1. SiH3CH3/C54-TiSi2(111) (Si-terminated, Si precoverage 8.8 nm⁻²), A = 1.36 nm²: r²SCAN+rVV10//rev-vdW-DF2 (remark: the same calculation in rev-vdW-DF2 missed its lab check on clean surfaces; it binds differently on the clean surface) adsorption energy relative to that on the clean surface (positive = destabilized) 0.17 eV
2. (CH3)2NNH2* on hfac-precovered Rh(111) (1.3 hfac/nm²), 1.57 nm² cell, hfac: hexafluoroacetylacetonate: RPBE//rev-vdW-DF2 (remark: the same calculation in rev-vdW-DF2 missed its lab check on clean surfaces; the clean surface's cell may differ in width) adsorption energy relative to that on the clean surface (positive = destabilized) -0.47 eV
3. CH3CH(CH3)OH on the (0001) surface of ruthenium precovered with 2.9 CH2CHCH2 species per nm², A = 1.02 nm²: rev-vdW-DF2 (remark: this method missed its lab check on clean surfaces; it binds differently on the clean surface) adsorption energy relative to that on the clean surface (positive = destabilized) 0.23 eV
4. MoH2Cp2 adsorbed on Mo(110) precovered with 11.4 H per nm², A = 1.75 nm²: RPBE//rev-vdW-DF2 (remark: the same calculation in rev-vdW-DF2 missed its lab check on clean surfaces; an adsorbate's ring lies on the surface, and has nearly left its metal; an adsorbed state may be short-lived; it may split as it lands) adsorption energy relative to that on the clean surface (positive = destabilized) 1.12 eV
5. WCl6* on N(CH3)2-precovered Si-terminated t-WSi2(112) (3.2 N(CH3)2 per nm²), A = 1.24 nm²: rev-vdW-DF2 (remark: this method missed its lab check on clean surfaces; it may split as it lands; an adsorbed state may be short-lived) adsorption energy relative to that on the clean surface (positive = destabilized) 0.13 eV
6. SiH2Cl2 adsorbed on a silicon-terminated TaSi2(10-12) slab precovered with 9.2 chlorine atoms per nm², A = 1.53 nm²: optB88-vdW//rev-vdW-DF2 (remark: the same calculation in rev-vdW-DF2 missed its lab check on clean surfaces; the surface itself rearranges; the layer rearranges into a lower form than its reference; it may split as it lands; an adsorbed state may be short-lived; may include a further rebuilding of the surface; the layer is metastable; it binds differently on the clean surface) adsorption energy relative to that on the clean surface (positive = destabilized) 0.31 eV
7. SiH3N(CH3)2 adsorbed on the Si-precovered (13.7 nm⁻²), Co/Si-terminated (100) surface of CoSi, A = 1.17 nm²: r²SCAN+rVV10//rev-vdW-DF2 (remark: the same calculation in rev-vdW-DF2 missed its lab check on clean surfaces; an adsorbed state may be short-lived; it may split as it lands; the slab's lower magnetic state isn't used; it binds differently on the clean surface) adsorption energy relative to that on the clean surface (positive = destabilized) 1.27 eV
8. adsorbed N2O on Ir(111) with preadsorbed Cl at 7.8 atoms/nm², A = 1.03 nm²: rev-vdW-DF2 (remark: this method missed its lab check on clean surfaces; the search may have missed a lower arrangement of the layer; it binds differently on the clean surface) adsorption energy relative to that on the clean surface (positive = destabilized) 0.39 eV
9. CH3-precovered (8.6 nm⁻²), Al-terminated Al3Ta(110) with adsorbed Al(CH3)2Cl, A = 1.4 nm²: RPBE//rev-vdW-DF2 (remark: the same calculation in rev-vdW-DF2 missed its lab check on clean surfaces; the layer has a lower arrangement that the search missed; it binds differently on the clean surface) adsorption energy relative to that on the clean surface (positive = destabilized) 0.76 eV
10. AlH3(N(CH3)3) adsorbed on Al/Co-terminated CoAl(110) precovered with 6.6 CO per nm², 0.91 nm² cell: RPBE//rev-vdW-DF2 (remark: the same calculation in rev-vdW-DF2 missed its lab check on clean surfaces; it may split as it lands) adsorption energy relative to that on the clean surface (positive = destabilized) 1.06 eV
11. AlH(CH3) adsorbed on Al-terminated θ-CuAl2(001) precovered with 6.8 I per nm², 1.46 nm² cell: r²SCAN+rVV10//rev-vdW-DF2 (remark: the same calculation in rev-vdW-DF2 missed its lab check on clean surfaces; the surface itself rearranges; it binds differently on the clean surface) adsorption energy relative to that on the clean surface (positive = destabilized) -0.34 eV
12. SiH2Cl2 adsorbed on Si-terminated MnP-type RhSi(011) (axes b < a < c) precovered with 10.1 F per nm², 1.58 nm² cell: RPBE//rev-vdW-DF2 (remark: the same calculation in rev-vdW-DF2 missed its lab check on clean surfaces; the surface itself rearranges; the layer rearranges into a lower form than its reference; an adsorbed state may be short-lived; the layer has a lower arrangement that the search missed; may include a further rebuilding of the surface) adsorption energy relative to that on the clean surface (positive = destabilized) 0.13 eV